Simulation summary

Crystal  Symmetry  System  Theory  Remark  Electron effective mass m* [m₀]
boron antimonide  P4₂/mnm, #136  -  r2SCAN  -  0.36
Li₄Ba₂SrCaBi₄  C2/m, #12  -  r2SCAN+D3(BJ)  doubtful  0.36
RbCaBrI₂  P2₁/m, #11  -  r2SCAN  -  0.76
LiMnCl₃  R3̄, #148  -  LDA  doubtful  2.83
ScInS₃  P2₁/m, #11  atomically thin sheet, 1 layer thick  rVV10  -  0.59
K₂Li₂HfSe₄  C2/m, #12  -  PBEsol  doubtful  0.40
Ba₂GeO₂Te₂  P2₁/m, #11  -  PBEsol  -  0.23
NaAg₂TlSe₂  P3̄m1, #164  -  r2SCAN  doubtful: the gap is so narrow that the bands may be inverted  0.05
Cu₃VSSe₃  R3m, #160  -  TASK  doubtful  1.97
Cd₂Al₃InO₈  R3̄m, #166  -  PBEsol  -  0.26
InGa₄Sb₅  Imm2, #44  -  r2SCAN  doubtful: the gap is so narrow that the bands may be inverted  0.02
CsRbAg₆S₄  C2/m, #12  -  mBEEF  -  0.53
Ca₂SnSiO₆  C2/m, #12  -  PBEsol  -  0.40
Sr₃GeN₃  R3̄, #148  -  GLLB-SC  -  0.84
2H-aluminium nitride  -  -  LDA  -  0.31
Cd₂Mg₅ZnTe₈  Amm2, #38  -  optB88-vdW  -  0.14
NiVO₄  C2/c, #15  -  BLYP  doubtful: the gap is so narrow that the bands may be inverted  2.12
RbK2Nb3O9  P3m1  -  HSE06  -  0.92
CdGePAs  Cc, #9  -  GLLB-SC  -  0.05
Li₂MgZnN₂  R3m, #160  -  HSE06  -  0.23
Ga₄B₂N₄AsP  Cm, #8  -  HSE06  -  0.33
RaSr2F6  I4/mmm  -  PBEsol  -  0.52
KSnFBr₂  P2₁/m, #11  atomically thin sheet, N = 2 layers  r2SCAN+D3(BJ)  -  0.54
PdGeS₂Te  C2/m, #12  -  rev-vdW-DF2  -  0.64